First-principles data

When Mg-doped m-HfO2 (P21/c), 6.25 cat% Mg, with 3.12% compensating O vacancies (clamped to the polar phase's (001) plane at -2% biaxial strain, in its own lowest orientation, one quasi-random Hf30Mg2O62 cell) is calculated with r2SCAN (remark: not checked against measurements), the average clamped static dielectric constant is 16.2, the static εzz at fixed strain, z along the film normal, the long axis along z and the twofold axis normal to z is 14.5, the mean electronic dielectric constant is 4.44, the lowest principal static κ at fixed strain is 14.2, the median principal value of the static relative permittivity tensor, constant strain is 17.0 and the largest eigenvalue of the static dielectric tensor at fixed strain is 17.2.
When Ho-substituted polar orthorhombic HfO2 with Ho on 18.8% of cation sites and 4.69% of the O sites vacant to compensate it (stress-free, one quasi-random Hf26Ho6O61 cell) is calculated with r2SCAN (remark: the polar phase is strongly distorted), the average clamped static dielectric constant is 24.8, the low-frequency dielectric constant along [100], the long axis, at constant strain is 21.1, the low-frequency dielectric constant along [010], clamped cell is 24.3 and the polar-axis (c) static dielectric constant, strain-clamped is 28.9.
When P21/c ZrO2 with 6.25% of the cations replaced by Sn (clamped to the polar phase's (111) plane at 0% biaxial strain, in its own lowest orientation, one quasi-random Zr30Sn2O64 cell) is calculated with PBEsol (remark: not checked against measurements; the monoclinic phase is strongly distorted), the average clamped static dielectric constant is 26.1, the static permittivity normal to the film at fixed strain, with its long axis at about 55° to the film's normal, its twofold axis at about 55° to the film's normal and the normal within its acute angle is 22.9, the mean electronic dielectric constant is 5.27, the lowest principal static κ at fixed strain is 17.5, the median principal value of the static relative permittivity tensor, constant strain is 24.8 and the largest eigenvalue of the static dielectric tensor at fixed strain is 36.1.
When cerium-alloyed ZrO2 in the tetragonal P42/nmc structure with the solute occupying 12.5% of cation positions and filling one by one the adjacent cation layers stacked along the a axis of the polar cell (stress-free, Zr28Ce4O64 cell) is calculated with r2SCAN (remark: the same calculation in r2SCAN+rVV10 missed its lab check), the average clamped static dielectric constant is 61.0, the lowest principal static κ at fixed strain is 20.0, the median principal value of the static relative permittivity tensor, constant strain is 80.7 and the largest eigenvalue of the static dielectric tensor at fixed strain is 82.3.
When the polar Pca2₁ phase of Hf0.5Zr0.5O2 with 6.25 cat.% Mg and 6.25 cat.% W (stress-free, one quasi-random Hf14Zr14Mg2W2O64 cell) is calculated with r2SCAN+rVV10, the average clamped static dielectric constant is 23.7, the low-frequency dielectric constant along [100], the long axis, at constant strain is 20.5, the low-frequency dielectric constant along [010], clamped cell is 25.6 and the polar-axis (c) static dielectric constant, strain-clamped is 25.2.
We ran LDA on Nd/F co-substituted anatase TiO2 with 1 Nd on the Ti sublattice and 1 F on the O sublattice per 16 f.u. (lowest arrangement found, stress-free, space group P1, the ideal anatase cell's axes a ≤ b, single domain at 0 K and fixed strain) (remark: the same calculation in r2SCAN+rVV10 missed its lab check; the cell is polar, so this may be a frozen ferroelectric's response) and found that its orientationally averaged static dielectric constant is 46.5, its total (electronic + ionic) dielectric constant along a is 42.0, its static dielectric constant along b is 70.9 and its total (ionic + electronic) dielectric constant in the c direction is 26.7.
When polar orthorhombic (Pca21) ZrO2 with La on 3.12% of the cation sites and H on 1.56% of the anion sites (stress-free, one quasi-random Zr31LaO63H cell) is calculated with LDA, the average clamped static dielectric constant is 24.7, the low-frequency dielectric constant along [100], the long axis, at constant strain is 21.3, the low-frequency dielectric constant along [010], clamped cell is 26.7 and the polar-axis (c) static dielectric constant, strain-clamped is 26.0.
When Hf0.5Zr0.5O2:Al,Ta (6.25 and 6.25 cat%, respectively) in the monoclinic P21/c phase (clamped to the polar phase's (001) plane at 0% biaxial strain, in its own lowest orientation, one quasi-random Hf14Zr14Al2Ta2O64 cell) is calculated with r2SCAN (remark: not checked against measurements), the average clamped static dielectric constant is 19.7, the static εzz at fixed strain, z along the film normal, the long axis along z and the twofold axis normal to z is 16.4, the mean electronic dielectric constant is 4.72, the lowest principal static κ at fixed strain is 16.2, the median principal value of the static relative permittivity tensor, constant strain is 21.1 and the largest eigenvalue of the static dielectric tensor at fixed strain is 21.8.